Q: What does DFT-HSE06 give for La2LuScO6 (11-20) (space group P-6m2, #187) (film thickness 3.8 Å)?
A: The average nearest-neighbour interatomic distance is 2.096 Å, the film thickness measured between the outermost atomic centers is 2.233 Å and the shortest nearest-neighbor distance is 1.950 Å.

Q: What does DFT-PBEsol give for the (10-10) surface of Co (space group P6/mmm) (11.2 Å film)?
A: The average nearest-neighbour interatomic distance is 2.318 Å, the film thickness measured between the outermost atomic centers is 9.679 Å and the shortest nearest-neighbor distance is 2.231 Å.

Task: estimate the DFT-r2SCAN result for SnZnO2 (010) (space group Pm, #6) (film thickness 8.5 Å).
Answer: average nearest-neighbour interatomic distance 1.984 Å, film thickness measured between the outermost atomic centers 7.122 Å and shortest nearest-neighbor distance 1.885 Å

Task: estimate the r²SCAN+D3(BJ) result for a two-dimensional (2D) nanosheet of TiMo2S6 (space group Cm, #8) (2L).
Answer: average nearest-neighbour interatomic distance 2.394 Å, thickness between the outermost atoms 9.204 Å and mean interlayer distance 6.047 Å

Task: estimate the DFT-PBEsol result for IrF4 (100) (space group Fdd2, #43) (film thickness 9.4 Å).
Answer: average nearest-neighbour interatomic distance 1.874 Å, film thickness measured between the outermost atomic centers 10.43 Å and shortest nearest-neighbor distance 1.833 Å

Q: What does DFT-r2SCAN give for the (110) surface of Rh3Pd (space group P4/mmm) (7.6 Å film)?
A: The average nearest-neighbour interatomic distance is 2.633 Å, the film thickness measured between the outermost atomic centers is 5.819 Å and the shortest nearest-neighbor distance is 2.607 Å.

Task: estimate the DFT-PBEsol result for RbAmO2F2 (11-20) (space group R-3m, #166) (film thickness 4.2 Å).
Answer: average nearest-neighbour interatomic distance 2.138 Å, film thickness measured between the outermost atomic centers 2.992 Å and shortest nearest-neighbor distance 1.812 Å

Q: What does DFT-r2SCAN give for the (10-10) surface of Ba2Pt3Zn6 (space group P-62m) (6.8 Å film)?
A: The average nearest-neighbour interatomic distance is 2.617 Å, the film thickness measured between the outermost atomic centers is 4.801 Å and the shortest nearest-neighbor distance is 2.437 Å.

Q: What does DFT-r2SCAN give for the (110) surface of Ta3Mo4Cr (space group P4/mmm) (8.9 Å film)?
A: The average nearest-neighbour interatomic distance is 2.633 Å, the film thickness measured between the outermost atomic centers is 6.795 Å and the shortest nearest-neighbor distance is 2.416 Å.

Task: estimate the DFT-PBEsol result for TeSe5 (100) (space group C2, #5) (film thickness 5.3 Å).
Answer: average nearest-neighbour interatomic distance 2.554 Å, film thickness measured between the outermost atomic centers 3.040 Å and shortest nearest-neighbor distance 2.434 Å

Q: What does DFT-PBEsol give for CuSbS2 (001) (space group C2/c, #15) (film thickness 5.3 Å)?
A: The average nearest-neighbour interatomic distance is 2.324 Å, the film thickness measured between the outermost atomic centers is 2.994 Å and the shortest nearest-neighbor distance is 2.247 Å.

Q: What does r²SCAN+D3(BJ) give for a two-dimensional (2D) nanosheet of ThNAt (space group P4/nmm, #129) (2L)?
A: The average nearest-neighbour interatomic distance is 2.770 Å, the thickness between the outermost atoms is 16.16 Å and the mean interlayer distance is 9.691 Å.

Q: What does DFT-r2SCAN give for Ca3RhCu (100) (space group Pmmn, #59) (film thickness 12.6 Å)?
A: The average nearest-neighbour interatomic distance is 2.706 Å, the film thickness measured between the outermost atomic centers is 10.58 Å and the shortest nearest-neighbor distance is 2.424 Å.

Task: estimate the DFT-r2SCAN result for the (11-20) surface of TaNbCN (space group P3m1) (8.9 Å film).
Answer: average nearest-neighbour interatomic distance 2.136 Å, film thickness measured between the outermost atomic centers 7.315 Å and shortest nearest-neighbor distance 2.007 Å

Task: estimate the r²SCAN+D3(BJ) result for a two-dimensional (2D) nanosheet of VPt2S3Se3 (space group Cm, #8) (1-layer).
Answer: average nearest-neighbour interatomic distance 2.389 Å, thickness between the outermost atoms 3.102 Å, cell length a 3.540 Å and unit cell dimension b 17.88 Å

Task: estimate the DFT-HSE06 result for the (100) surface of ScTaO4 (space group Pmn21) (3.9 Å film).
Answer: average nearest-neighbour interatomic distance 1.859 Å, film thickness measured between the outermost atomic centers 2.455 Å and shortest nearest-neighbor distance 1.834 Å

Task: estimate the DFT-PBEsol result for La6CN2 (110) (space group P-1, #2) (film thickness 9.3 Å).
Answer: average nearest-neighbour interatomic distance 2.420 Å, film thickness measured between the outermost atomic centers 6.777 Å and shortest nearest-neighbor distance 2.324 Å

Task: estimate the DFT-r2SCAN result for the (110) surface of Sr3Cu2In4 (space group C2/m) (8.6 Å film).
Answer: average nearest-neighbour interatomic distance 2.860 Å, film thickness measured between the outermost atomic centers 6.946 Å and shortest nearest-neighbor distance 2.664 Å

Task: estimate the DFT-r2SCAN result for the (101) surface of Nb2Si (space group I4/mcm) (5.9 Å film).
Answer: average nearest-neighbour interatomic distance 2.580 Å, film thickness measured between the outermost atomic centers 4.201 Å and shortest nearest-neighbor distance 2.525 Å

Task: estimate the DFT-r2SCAN result for Zr2Rh2Au (100) (space group P4/mbm, #127) (film thickness 11.0 Å).
Answer: average nearest-neighbour interatomic distance 2.711 Å, film thickness measured between the outermost atomic centers 10.04 Å and shortest nearest-neighbor distance 2.635 Å

Q: What does DFT-r2SCAN give for the (010) surface of La3Pd2Sn4 (space group C2/m) (4.7 Å film)?
A: The average nearest-neighbour interatomic distance is 2.748 Å, the film thickness measured between the outermost atomic centers is 3.019 Å and the shortest nearest-neighbor distance is 2.598 Å.

Q: What does DFT-HSE06 give for ordered PbS0.5Te0.5 (11-20) (space group R3m, #160) (film thickness 10.6 Å)?
A: The average nearest-neighbour interatomic distance is 2.839 Å, the film thickness measured between the outermost atomic centers is 9.258 Å and the shortest nearest-neighbor distance is 2.681 Å.

Q: What does DFT-PBEsol give for a (110) slab of RhPt2Ni2Al5 (slab thickness of about 8 Å, indexed in the ordered cell, Pt atoms nearest the surface replaced with Ir)?
A: The average nearest-neighbour interatomic distance is 2.487 Å, the thickness between the outermost atoms is 6.772 Å and the minimum distance d_min from a substitution site to any atom in the rest of the slab is 2.473 Å.

Q: What does DFT-r2SCAN give for MgMnAu2 (110) (space group Fm-3m, #225) (film thickness 4.5 Å)?
A: The average nearest-neighbour interatomic distance is 2.736 Å, the film thickness measured between the outermost atomic centers is 2.520 Å and the shortest nearest-neighbor distance is 2.714 Å.